DFT results

AlNi [#221], Pt diffusion by exchange with a vacancy, on Al's site, paired with a vacancy of Al | r²SCAN | Bader charge of Pt (in the lowest state): -1.65 e | magnetic moment of Pt (in the lowest state): 0.0 μB | relaxation volume (in the lowest state): -4.9 Å³ | shortest Pt-Ni distance (in the lowest state): 2.59 Å | shortest Pt-Al distance (in the lowest state): 2.62 Å